First-principles data

Task: estimate the DD-RSH-CAM result for the Th vacancy (V(Th)) in Rb4Th2(P2Se6)3 (space group P-1) (Wyckoff site 2i, x = 0.19, y = 0.78, z = 0.28).
Answer: trap level Et − Ev (0/+1) 0.57 eV, trap depth Ec − Et (0/+1) 2.23 eV, trap level Et − Ev (-1/0) 1.34 eV, trap depth Ec − Et (-1/0) 1.47 eV, trap level Et − Ev (-2/-1) 1.38 eV and trap depth Ec − Et (-2/-1) 1.42 eV

Q: What does HSE give for N on the Ge site (N(Ge)) in Ge3N4 (trigermanium tetranitride) (space group P31c) (6c (0.08, 0.51, 0)) (remark: further charges may be stable)?
A: The trap level Et − Ev (0/+1) is 0.82 eV, the trap depth Ec − Et (0/+1) is 2.98 eV, the trap level Et − Ev (-1/0) is 2.45 eV and the trap depth Ec − Et (-1/0) is 1.34 eV.

Task: estimate the HSE result for Al on the Mg site (Al(Mg)) in BaCaMgSbP (space group Cmc21).
Answer: trap level Et − Ev (0/+1) 1.28 eV and trap depth Ec − Et (0/+1) 0.02 eV

Q: What does HSE give for F on S's site in AgCu2PS4 (space group Pmn21) (site 4b at 0.22 0.66 0.63)?
A: The trap level Et − Ev (-1/+1) is 1.36 eV and the trap depth Ec − Et (-1/+1) is 1.06 eV.

Q: What does r2SCAN+rVV10 with HSE06 band edges give for the Ag vacancy (V(Ag)) in C6H6AgNO3S (space group P21/c) (remark: further charges may be stable)?
A: The trap level Et − Ev (-1/0) is 1.54 eV and the trap depth Ec − Et (-1/0) is 2.69 eV.

Q: What does HSE give for Hg on the Cu site (Hg(Cu)) in stannite-type Cu2HgGeS4?
A: The trap level Et − Ev (0/+1) is 1.08 eV and the trap depth Ec − Et (0/+1) is 0.00 eV.

Task: estimate the r2SCAN with HSE06 band edges result for Ir on the Si site (Ir(Si)) in β-trisilicon tetranitride.
Answer: trap level Et − Ev (-2/-1) 4.06 eV, trap depth Ec − Et (-2/-1) 1.71 eV, trap level Et − Ev (-3/-2) 4.34 eV and trap depth Ec − Et (-3/-2) 1.42 eV

Q: What does r2SCAN with HSE06 band edges give for interstitial Co in CoBO3 (space group R-3c) (remark: further charges may be stable)?
A: The trap level Et − Ev (+2/+3) is 0.56 eV, the trap depth Ec − Et (+2/+3) is 2.71 eV, the trap level Et − Ev (+1/+2) is 1.78 eV, the trap depth Ec − Et (+1/+2) is 1.49 eV, the trap level Et − Ev (0/+1) is 1.86 eV and the trap depth Ec − Et (0/+1) is 1.41 eV.

Q: What does HSE give for Sn on the S site (Sn(S)) in olivine-type Mg2SnS4 (Wyckoff 8d, x = 0.17, y = 0.5, z = 0.24)?
A: The trap level Et − Ev (+3/+4) is 0.10 eV, the trap depth Ec − Et (+3/+4) is 3.14 eV, the trap level Et − Ev (+2/+3) is 0.72 eV, the trap depth Ec − Et (+2/+3) is 2.52 eV, the trap level Et − Ev (+1/+2) is 2.05 eV and the trap depth Ec − Et (+1/+2) is 1.19 eV.

Task: estimate the r2SCAN with HSE06 band edges result for Li on the Mg site (Li(Mg)) in BiMgVO5 (space group P21/c).
Answer: trap level Et − Ev (-1/0) 0.90 eV and trap depth Ec − Et (-1/0) 3.50 eV

Task: estimate the HSE result for N on O's site in SrTiO3 (space group P4mm) (site 1b at 0.5 0.5 0.02) (remark: By its imaginary polar vibration the perfect crystal would distort at 0 K, and these numbers are for the undistorted form).
Answer: trap level Et − Ev (+2/+3) 0.99 eV, trap depth Ec − Et (+2/+3) 2.37 eV, trap level Et − Ev (-1/+2) 1.51 eV and trap depth Ec − Et (-1/+2) 1.85 eV

Task: estimate the r2SCAN with HSE06 band edges result for the Ca vacancy (V(Ca)) in Ca2Al2O5 (C2A) (space group Ima2) (remark: further charges may be stable).
Answer: trap level Et − Ev (-2/-1) 1.43 eV and trap depth Ec − Et (-2/-1) 3.87 eV

Q: What does HSE give for In on Sn's site in Sn2O(CN2) (space group Pccn) (remark: further charges may be stable)?
A: The trap level Et − Ev (0/+1) is 0.24 eV, the trap depth Ec − Et (0/+1) is 1.75 eV, the trap level Et − Ev (-1/0) is 0.33 eV and the trap depth Ec − Et (-1/0) is 1.66 eV.

Q: What does r2SCAN+rVV10 with HSE06 band edges give for Zn on Te's site in MgZnTe2 (space group I-42d)?
A: The trap level Et − Ev (+1/+2) is 0.97 eV, the trap depth Ec − Et (+1/+2) is 1.82 eV, the trap level Et − Ev (0/+1) is 1.14 eV, the trap depth Ec − Et (0/+1) is 1.65 eV, the trap level Et − Ev (-1/0) is 2.00 eV and the trap depth Ec − Et (-1/0) is 0.79 eV.

Q: What does r2SCAN with HSE06 band edges give for vanadium on the Cu site in BaCu6Ge2S8 (space group Pbcm) (reduced coordinates (0.05, 0.0, 0.63), position 8e) (remark: further charges may be stable)?
A: The trap level Et − Ev (-3/-2) is 2.08 eV and the trap depth Ec − Et (-3/-2) is 0.01 eV.

Task: estimate the r2SCAN with HSE06 band edges result for Y vacancy in CaY2S4 (space group Pnma) (site 4c at 0.39 0.25 0.92) (remark: further charges may be stable).
Answer: trap level Et − Ev (+2/+3) 0.16 eV, trap depth Ec − Et (+2/+3) 2.31 eV, trap level Et − Ev (+1/+2) 0.34 eV, trap depth Ec − Et (+1/+2) 2.13 eV, trap level Et − Ev (-1/+1) 0.96 eV and trap depth Ec − Et (-1/+1) 1.51 eV

Task: estimate the r2SCAN with HSE06 band edges result for Si on the B site (Si(B)) in Pb6B10O21 (space group P-1) (Wyckoff site 2i, x = 0.44, y = 0.57, z = 0.8).
Answer: trap level Et − Ev (0/+1) 3.31 eV and trap depth Ec − Et (0/+1) 1.05 eV

Q: What does r2SCAN+rVV10 with HSE06 band edges give for N on the Se site (N(Se)) in BiIn2Se4 (space group P4/nnc) (remark: further charges may be stable)?
A: The trap level Et − Ev (-1/+1) is 0.56 eV and the trap depth Ec − Et (-1/+1) is 1.73 eV.

Q: What does HSE give for Er on the Cd site (Er(Cd)) in Cu2CdGeTe2Se2 (space group C2) (remark: 4f levels left out)?
A: The trap level Et − Ev (0/+1) is 0.79 eV and the trap depth Ec − Et (0/+1) is 0.00 eV.

Q: What does HSE give for N on the Se site (N(Se)) in Sr2GeSe4 (space group Ama2) (crystallographic site 4b, atomic coordinates (0.25, 0.08, 0.81))?
A: The trap level Et − Ev (+1/+2) is 0.16 eV, the trap depth Ec − Et (+1/+2) is 2.55 eV, the trap level Et − Ev (0/+1) is 0.45 eV, the trap depth Ec − Et (0/+1) is 2.25 eV, the trap level Et − Ev (-1/0) is 0.86 eV and the trap depth Ec − Et (-1/0) is 1.84 eV.

Q: What does HSE give for C on the N site (C(N)) in BaSi2O2N2 (space group Pbcn)?
A: The trap level Et − Ev (0/+1) is 0.59 eV, the trap depth Ec − Et (0/+1) is 3.84 eV, the trap level Et − Ev (-1/0) is 2.16 eV and the trap depth Ec − Et (-1/0) is 2.28 eV.

Task: estimate the r2SCAN with HSE06 band edges result for a H interstitial (H(i)) in tetragonal barium tungsten oxide.
Answer: trap level Et − Ev (-1/+1) 4.11 eV and trap depth Ec − Et (-1/+1) 2.20 eV

Q: What does r2SCAN+rVV10 with HSE06 band edges give for the P vacancy (V(P)) in BaMg2P2 (space group P-3m1) (remark: further charges may be stable)?
A: The trap level Et − Ev (+2/+3) is 0.03 eV, the trap depth Ec − Et (+2/+3) is 1.76 eV, the trap level Et − Ev (+1/+2) is 0.62 eV, the trap depth Ec − Et (+1/+2) is 1.17 eV, the trap level Et − Ev (0/+1) is 1.76 eV and the trap depth Ec − Et (0/+1) is 0.03 eV.

Task: estimate the HSE result for a Sr self-interstitial (Sr(i)) in Sr(OH)2 (strontium dihydroxide) (space group Pnma) (remark: further charges may be stable).
Answer: trap level Et − Ev (+1/+2) 5.07 eV, trap depth Ec − Et (+1/+2) 0.85 eV, trap level Et − Ev (0/+1) 5.25 eV and trap depth Ec − Et (0/+1) 0.67 eV